compound & symmetry & system & theory & remark & result \\
\hline
reaction Mo(CH2CHCH2)(Cp)* → Mo(Cp)* + CH2CHCH2* on Mo(110) & - & - & r2SCAN+rVV10//rev-vdW-DF2 & this method puts whole depositions too far uphill & ΔE of reaction with adsorbates at infinite separation -0.24 eV \\
reaction Ir(acac)* → Ir(CH3C(O)CC(CH3)O)* + H* on Ir(211) & - & acac: acetylacetonate & harmonic transition-state theory on r2SCAN+rVV10//rev-vdW-DF2 & the same calculation in rev-vdW-DF2 missed its lab check on barriers & decadic logarithm of the forward rate coefficient in s⁻¹ at 200 °C 5.9; decadic logarithm of the forward rate coefficient in s⁻¹ at 300 °C 7.3; decadic logarithm of the forward rate coefficient in s⁻¹ at 400 °C 8.2; common logarithm of the rate constant of the back reaction in s⁻¹ per site, at 300 °C and unit coverages 2.4 \\
amorphous indium gallium zinc oxide with an atomic ratio of In:Ga:Zn = 2:1:1 & - & O atom (bonded to 1 In and 2 Ga at 1.82 to 2.13 Å), defect-free, quenched sample 1 & r2SCAN with semicore states & such values missed their lab check; a learned potential made the glass & ¹⁷O quadrupole coupling C_Q (eQV_zz/h) 3.53 MHz \\
Ca-Pd compound CaPd$_5$ & #191 & r2SCAN structure & r2SCAN+SOC + Boltzmann transport with a constant mean free path & the same calculation in r2SCAN missed its lab check; the mean Hall coefficient's sign depends on the scattering that is assumed & ordinary R$_H$ at 295 K (H ∥ a, low-field limit, negative if electron-like) -0.040 ×10⁻¹⁰ m³/C; low-field ordinary Hall coefficient R$_H$ at 295 K for B ∥ c 1.20 ×10⁻¹⁰ m³/C; ordinary Hall coefficient R$_0$ in the weak-field limit at 295 K, averaged over directions (negative for electron-like carriers) 0.373 ×10⁻¹⁰ m³/C \\
initially clean NiSi(010) (Pnma setting, b the shortest axis) after adsorption of 14.2 Cl/nm² & - & removal of one surface atom as Ni(g), 1.13 nm² cell & r2SCAN+rVV10 & not checked against measurements; a rebuilt layer, which a real surface needn't reach; an upper bound; the starting surface has a lower form & removal energy at the easiest site found, with any ligands taken from the surface 5.33 eV \\
Si(100)-(2×1), with one H on each dimer atom & - & F atom (bonded to Si of the surface; one of 3 alike) of reacted ClF3 (split into Cl (on Si) and 3 × F (on Si)), coverage 0.85 per nm² & r2SCAN ΔSCF on r2SCAN+rVV10 geometries & not checked against measurements; other products may be lower & ΔE$_B$(F 1s) vs. the mean for inequivalent Cl-bound F in ClF$_3$(g) -2.44 eV; initial-state part of the F 1s shift (relative to F bonded to Cl in gaseous ClF3, the mean over its unlike such atoms) -1.27 eV; final-state (screening) part of the F 1s shift (relative to F bonded to Cl in gaseous ClF3, the mean over its unlike such atoms) -1.17 eV \\
Pt-Cu-In compound Pt$_2$CuIn & #123 & - & r2SCAN + Boltzmann transport with electron-phonon scattering & this method missed its lab check on Hall coefficients for a constant mean free path & ordinary R$_H$ at 295 K (H ∥ a, low-field limit, negative if electron-like) 2.80 ×10⁻¹⁰ m³/C; low-field ordinary Hall coefficient R$_H$ at 295 K for B ∥ c 7.86 ×10⁻¹⁰ m³/C; ordinary Hall coefficient R$_0$ in the weak-field limit at 295 K, averaged over directions (negative for electron-like carriers) 4.49 ×10⁻¹⁰ m³/C; phonon-limited Hall mobility at 295 K from direction-averaged transport coefficients 62 cm2/V·s \\
gas-phase reaction SeH2 → SeH + H & - & - & r2SCAN-D4//PBE0-D3(BJ) & - & BDE_298 323.8 kJ mol⁻¹ \\
H interstitial in amorphous In-Ga-O (In:Ga = 1:1) & - & 180-atom sample no. 2 & HISS & a learned potential made the glass; the activation energy is too high, to judge by measurements & long-range diffusion barrier relative to the most stable site, q = +1 1.47 eV \\
amorphous indium gallium zinc oxide with an atomic ratio of In:Ga:Zn = 10:1:1 & - & metal with a share of the trapped electrons at an O vacancy (charge 0) & r2SCAN & such values missed their lab check, which had only other elements; a learned potential made the glass; most sites may ionize in a larger cell; some sites include a lasting rearrangement of the glass & ¹¹⁵In C_Q magnitude (mean of the 9 sites with 5 O neighbors) 159 MHz \\
attack by H$_2$O$_2$, with retention of its O–O bond, that ruptures the Sc–O bond of a Sc(OH)$_2$(H$_2$O)-OSc(OH)$_2$(H$_2$O) cluster representing Sc$_2$O$_3$ in aqueous medium & - & 3 further explicit waters, etchant at 1 mol/L, an alternative to the lowest path found, a path on which the metal first binds the new group & ωB97M-V/SMD//B3LYP-D4 & this method missed its lab check; the metal has fewer neighbors than in many solids, so may react far more easily than its film; the metal may hold too few waters; ωB97M-V's barriers on metals are below measured ones; forms with a further bridge, which can be much lower, were left out & activation free energy at 25 °C (largest rise from the reactants or any earlier minimum) 64.3 kJ mol⁻¹ \\
solution equilibrium [Sc(H$_2$O)$_7$]^3+ + C$_2$H$_4$NO$_2$^- <=> [Sc(C$_2$H$_5$NO$_2$)(OH)(H$_2$O)$_4$]^2+ + 2 H$_2$O with water as the solvent & - & ligand, in any protonation state: glycinate & ωB97M-V/SMD//B3LYP-D4 with 12 explicit outer waters & this method missed its lab check; the method's mean absolute error on like measurements is 1.8 log units & log10 K$_{assoc}$ at T = 25 °C 8.0; standard Gibbs free energy change for the reaction at 25 °C -45.7 kJ mol⁻¹ \\
alpha-quartz SiO2 & P3221 & Ge on Si's site next to interstitial H, charge 0, spin 1/2, about C1 symmetry, nucleus: O with 2 Si at 1.61 to 1.62 Å, 2.79 Å from the atom with the most spin & HSE06 & this charge is never the stable one & p-projected spin magnetization within the atom's PAW sphere 0.042 electrons \\
H$_2$S on the (111) face of fluorinated bixbyite In$_2$O$_3$ with 3.4 bridging F/nm² & - & coverage 0.56 per nm², intact & ωB97M-V//r2SCAN+rVV10 & not checked against measurements; at best metastable, as a reacted form is lower in r2SCAN+rVV10 & adsorption energy (negative if bound) -0.79 eV \\
Si$_3$N$_4$ & - & Si knock-on, β-Si3N4 structure, bonded to 4 N, 182-atom cell at 0 K, kicked about 3° off [-1010], 55° from pointing at a bonded neighbour, on a line that passes 0.9 Å from the N atom 3.2 Å ahead, one trajectory after a recoil of 74 eV & PBEsol on r2SCAN geometries & not checked against measurements & E$_{stored}$ (relaxed defect configuration) 15.87 eV \\
formation of WO(SiCl$_3$)Cl$_3$ from WOCl$_4$ and SiCl$_2$ via gas-phase insertion & - & - & PBE0-D3(BJ)//ωB97X-D3(BJ) & the same calculation in ωB97M-V missed its lab check on transition metals' reaction enthalpies & enthalpy change of the reaction at 298 K -174.0 kJ mol⁻¹ \\
gaseous SiMeF2 & - & name: difluoro(methyl)silicon & r2SCAN-D4//ωB97X-D3(BJ) & not checked against measurements & vertical ionization potential 9.02 eV; AIE 7.78 eV; vertical electron affinity 0.75 eV; anion vertical detachment energy 1.95 eV \\
amorphous InGaZnO4 of low density (5.53 g/cm³) & - & In atom (bonded to 4 O at 2.05 to 2.11 Å), defect-free, quenched sample 3 & HSE06 on r2SCAN geometries & such values missed their lab check, which had only other elements; a learned potential made the glass & ¹¹⁵In nuclear quadrupole coupling constant (C_Q) -148 MHz \\
amorphous Al2O3 with 7.2 OH per nm² & - & reaction O-H* + Mo(NtBu)2(NMe2)2 → O-Mo(NtBu)2(NMe2)* + HNMe2 (Mo(NtBu)2(NMe2)2 = bis(tert-butylimido)bis(dimethylamido)molybdenum) at a full inhibitor layer of (dimethylamino)trimethylsilane (bound by SiMe3(NMe2) + H* → SiC3H9* + C2H7N; 2.7 per nm²), 1.11 nm² cell & ωB97M-V//r2SCAN+rVV10 & not checked against measurements; one patch of a glass that a learned potential made; the slab has a lower form & transition-state level, with the zero of energy at the separated reactants 1.84 eV; E$_{TS}$(inhibited) − E$_{TS}$(uninhibited), each at its best site 3.09 eV; ΔE, separated reactants → adsorbed products 1.05 eV; reaction energy to the fully separated products, referenced to the separated reactants 0.54 eV \\
amorphous Si$_4$O$_5$N$_2$ with one added Al atom & - & charge +1, mean over cells & r2SCAN & not checked against measurements; a learned potential made the glass; a lower path may be missing & migration energy barrier to a distance of 10 Å, referenced to the lowest site 3.63 eV \\
the reaction CH3N(C)CHCH2N(CH2)CH2* → CH3N(C)CHCH2* + CH2NCH2* on Al/Co-terminated CoAl(110) & - & - & rev-vdW-DF2 & not checked against measurements & ΔE of reaction with adsorbates at infinite separation -0.56 eV \\
vacancy-compensated Ba-doped Pca2₁ ZrO$_2$, Ba on 3.12% of cation sites and vacancies on 1.56% of O sites & - & (001) film at -3% biaxial strain, one quasi-random Zr31BaO63 cell, single domain, axis 1 the long one and 3 along the polarization as counted from fluorite & r2SCAN+rVV10 & not checked against measurements; functionals disagree widely & 33 component of the piezoelectric stress tensor e -0.70 C/m2 \\
solid Nd(C12H22NO2)3 (C12H22NO2 has SMILES CCC(C=C([O-])C(C)(C)C)=NCCOC) & - & molecular crystal, space group P-1, 2 formula units per primitive cell & r2SCAN-D4//rev-vdW-DF2 & the same calculation in rev-vdW-DF2 missed its lab check on differences between like compounds & static sublimation energy without vibrational contributions 160.3 kJ mol⁻¹; ΔH$_{sub}$(298 K) estimated as ΔE$_{static}$ − 2RT 155.4 kJ mol⁻¹; D4 London dispersion contribution to the sublimation energy (no vibrations) 121.2 kJ mol⁻¹ \\
clean TiN (100) facet & - & reaction RuO4 → RuO3* + O* at a full inhibitor layer of ethanethiol (bound by EtSH → C2H5S* + ½ H2; 5.0 per nm²), 1.78 nm² cell, gas at 10 Pa & transition-state theory on r2SCAN+rVV10 & not checked against measurements; from a constrained structure, not a true saddle; other bonds change too; the adsorbed precursor is ionized, so this holds only at about one per cell; the inhibitors move aside, over an unknown barrier; with estimated vibrations & common logarithm of the net per-site reaction rate in s⁻¹ at 150 °C, competition from other reactions ignored 4.3; common logarithm of the net per-site reaction rate in s⁻¹ at 250 °C, competition from other reactions ignored 4.3; common logarithm of the net per-site reaction rate in s⁻¹ at 350 °C, competition from other reactions ignored 4.2 \\